A neutral tin vacancy (next to 8 In and 4 Sn) in In4Sn5 (space group #139) (in the indium-rich limit, using a cell of 27 atoms) was studied in hybrid DFT (HSE06) (remark: doubtful: it includes the strain energy of another functional's geometry), where its energy of formation equals 0.37 eV. Within DFT-LDA, a neutral In interstitial in InCdTiCl6 (space group P312) (27-atom cell, from the pure elements) (remark: doubtful: it includes the strain energy of another functional's geometry) is found to have an energy of formation of 0.73 eV. A neutral chlorine vacancy in Na2H4AlO4Cl (space group #129) (48 atoms per supercell, pure elements as reference) was studied in hybrid DFT (HSE06) (remark: doubtful: it includes the strain energy of another functional's geometry), where its energy of formation equals 4.40 eV. Within r²SCAN+rVV10, a neutral Ni vacancy (next to 2 Ni, 2 Pd and 6 Si) in PdNi7Ge2Si6 (space group Pm) (32-atom cell, from the pure elements) is found to have an energy of formation of 2.27 eV. A neutral phosphorus vacancy (site 3 of 5) in In3Al3P5As (space group #25) (24 atoms per supercell, pure elements as reference) was studied in DFT (r2SCAN), where its energy of formation equals 4.44 eV. A neutral boron vacancy (site 3 of 3) in Mo2Ir3B5 (space group #44) (50 atoms per supercell, pure elements as reference) was studied in PET-OMAD-S (machine-learned potential), where its energy of formation equals 2.41 eV. A neutral germanium-on-magnesium antisite (next to 8 Au and 6 Mg) in Mg4Au3Ge (space group #123) (32 atoms per supercell, pure elements as reference) was studied in TM (remark: doubtful: it includes the strain energy of another functional's geometry), where its energy of formation equals 1.21 eV. Within MACE-MPA-0 (machine-learned potential), a neutral aluminum vacancy (next to 10 Al) in LaRhAl11 (space group #2) (26 atoms per supercell, pure elements as reference) is found to have an energy of formation of 0.28 eV. A neutral gallium-on-aluminum antisite in EuGa2Al2 (space group #139) (25 atoms per supercell, pure elements as reference) was studied in DFT (r2SCAN) (remark: doubtful: it includes the strain energy of another functional's geometry), where its energy of formation equals 0.05 eV. Within MS-B86bl, neutral interstitial nitrogen in BaSr4Ca4 (space group #139) (27 atoms per supercell, pure elements as reference) (remark: doubtful: it includes the strain energy of another functional's geometry) is found to have an energy of formation of -1.36 eV. Within hybrid DFT (HSE06), a neutral nickel vacancy in YNi6Ge6 (space group #162) (39 atoms per supercell, pure elements as reference) (remark: doubtful: it includes the strain energy of another functional's geometry) is found to have an energy of formation of 1.08 eV. A neutral bismuth vacancy in CaAuBi (space group #166) (24 atoms per supercell, pure elements as reference) was studied in BLYP (remark: doubtful: it includes the strain energy of another functional's geometry), where its energy of formation equals 0.76 eV. Within MACE-MPA-0 (machine-learned potential), a neutral germanium-on-iridium antisite in IrGeP (space group #31) (24 atoms per supercell, pure elements as reference) is found to have an energy of formation of 2.22 eV. A neutral Pd vacancy (site 4 of 5) in CrPd14Ag (space group P4/mmm) (32-atom cell, from the pure elements) was studied in DFT (r2SCAN) (remark: doubtful: it includes the strain energy of another functional's geometry), where its energy of formation equals 1.00 eV. The neutral antimony self-interstitial in Bi5SbTe9 (space group #156) (45 atoms per supercell, pure elements as reference) was studied in r²SCAN+D3(BJ)-ATM+SOC, where its energy of formation equals 1.53 eV. Within DFT-LDA, a neutral niobium-on-tellurium antisite in NbTeBr3 (space group #13) (40 atoms per supercell, pure elements as reference) (remark: doubtful: it includes the strain energy of another functional's geometry) is found to have an energy of formation of 0.92 eV. A neutral vanadium vacancy in VBr2I (space group #63) (32 atoms per supercell, pure elements as reference) was studied in SevenNet-0 (machine-learned potential) (remark: doubtful: it includes the strain energy of another functional's geometry), where its energy of formation equals 2.18 eV. A neutral gallium-on-zirconium antisite in Zr4CuGa (space group #97) (24 atoms per supercell, pure elements as reference) was studied in r²SCAN+SOC (remark: doubtful: it includes the strain energy of another functional's geometry), where its energy of formation equals 0.24 eV. A neutral aluminum-on-titanium antisite in TiCo4Al3 (space group #139) (32 atoms per supercell, pure elements as reference) was studied in DFT (PBEsol), where its energy of formation equals 0.07 eV. A neutral aluminum-on-yttrium antisite (next to 5 Al, 6 Y and 4 Zn) in Y3Zn2Al3 (space group #63) (48 atoms per supercell, pure elements as reference) was studied in hybrid DFT (HSE06) (remark: doubtful: it includes the strain energy of another functional's geometry), where its energy of formation equals 1.22 eV. A neutral phosphorus vacancy in Ga4N2PAs (space group #6) (32 atoms per supercell, pure elements as reference) was studied in PBEsol+D3(BJ) (remark: doubtful: it includes the strain energy of another functional's geometry), where its energy of formation equals 0.59 eV. A neutral selenium vacancy (next to 3 Cr) in Cr3GaTiSe8 (space group #160) (26 atoms per supercell, pure elements as reference) was studied in r²SCAN+rVV10 (remark: doubtful: it includes the strain energy of another functional's geometry), where its energy of formation equals 2.62 eV. Within rVV10, a neutral sulfur vacancy (site 4 of 4) in W2VSnS8 (space group #44) (24 atoms per supercell, pure elements as reference) is found to have an energy of formation of -0.75 eV. The neutral cesium self-interstitial in Cs2ScCoBr6 (space group #164) (30 atoms per supercell, pure elements as reference) was studied in SevenNet-0 (machine-learned potential), where its energy of formation equals 0.01 eV.